First-principles data

Q: What does PBE give for rhombohedral ordered PbTe0.5S0.5 (space group R-3m)?
A: The calculated energy band gap is 0.5 eV.

Task: estimate the PET-OMAD-S (machine-learned potential) result for trigonal TaSiC2 (space group P3m1) (remark: without LO-TO splitting).
Answer: highest optical phonon frequency at Γ 828 cm-1

Q: What does PBE+D3(BJ) give for TaW2SnSe3S5 (space group P3m1) (+0.8% biaxial strain in the (0001) plane)?
A: The mean atomic volume is 20 Å^3/atom.

Task: estimate the r2SCAN result for cubic AgAu2Pt (space group F-43m).
Answer: density of states within about 0.2 eV of the Fermi energy 0.306 states/eV per atom and mean Fermi speed 9.482 10⁵ m/s

Task: estimate the MACE-MPA-0 (machine-learned potential) result for trigonal CoAg2Al3 (space group P3m1).
Answer: mean atomic volume 15 Å^3/atom

Task: estimate the PBEsol result for Na2MgZnAs2 (space group P-4m2) (-2% biaxial strain in the (001) plane).
Answer: lowest optical phonon frequency at Γ (imaginary shown as negative) 101.4 cm-1

Task: estimate the LDA result for hexagonal InSc5N6 (space group P-6m2).
Answer: me* 0.59 m_0

Task: estimate the PBE result for tetragonal PbTiO3 (space group P4mm) (+2% biaxial strain in the (110) plane).
Answer: elastic strain energy 4.995 meV/atom and average in-plane normal stress (+ tensile, − compressive) 2.929 GPa